{"formula": "Co/Ru(0001) (single adatom, B step, triangular microfacet)", "xc": "transition-state theory on r2SCAN+rVV10 with PBEsol's prefactor", "remark": "this method missed its lab check on barriers; the program warned about an electronic state; the slab's magnetism may be an artefact", "single-path rate of adatom descent at the step via the hopping mechanism at 25 °C [s⁻¹]": 70, "single-path rate of adatom descent at the step via the hopping mechanism at 100 °C [s⁻¹]": 9300, "single-path rate of adatom descent at the step via the hopping mechanism at 250 °C [s⁻¹]": 2.4e+06, "single-path rate of adatom descent at the step via the hopping mechanism at 400 °C [s⁻¹]": 5.4e+07}